Computed values

Compound, Case, Functional, Remark, Result
RuCp2/Ti(0001) adsorption system with no coadsorbates, "undissociated, 0.84 molecules/nm²", r2SCAN+rVV10, "partly dissociated, with a bond stretched by over 18%; may include a change of the slab's magnetic state; the slab's magnetism is unchecked; the slab's magnetism is probably much exaggerated; at best metastable, as a reacted form is lower in r2SCAN+rVV10", "shortest adsorbate–surface Ru–Ti distance 2.52 Å; shortest adsorbate–surface C–Ti distance 2.10 Å; shortest adsorbate–surface H–Ti distance 2.01 Å; largest Ru-C bond length change, adsorbed minus free molecule 1.060 Å; largest C-C bond length change upon adsorption 0.155 Å; largest C-H bond length change, adsorbed minus free molecule 0.073 Å"
"(2,4-dimethylpentadienyl)(ethylcyclopentadienyl)ruthenium adsorbed on TiN(111), with a full layer of O in the places of the next N", "undissociated, 1.08 molecules/nm²", r2SCAN+rVV10, an idealized termination; a bond of the surface opens, "shortest adsorbate–surface Ru–Ti distance 2.78 Å; shortest adsorbate–surface C–Ti distance 2.63 Å; largest Ru-C bond length change, adsorbed minus free molecule 0.058 Å"